| Crystal | Symmetry | Method | Remark | Energy of formation [eV/atom] |
|---|---|---|---|---|
| trigonal ReMo2WS8 | P3m1, #156 | LDA | doubtful: it includes the strain energy of another functional's geometry | -1.00 |
| Zr3CN | R3c | LAK | - | -1.09 |
| CaNiPCl | I-4m2 | MACE-MPA-0 (machine-learned potential) | - | -0.73 |
| tetragonal Zn2BVAs4 | I-4, #82 | LDA | doubtful: it includes the strain energy of another functional's geometry | 0.10 |
| rhombohedral Bi3SbTe6 | R3m, #160 | revPBE+D3(BJ) | doubtful: it includes the strain energy of another functional's geometry | -0.20 |
| AlGaO3 | R3c | LDA | - | -2.80 |
| trigonal Cd6SeS2Te3 | P31m, #157 | PBE | - | -0.52 |
| γ-titanium monohydride | P42/mmc, #131 | PBE | - | -0.37 |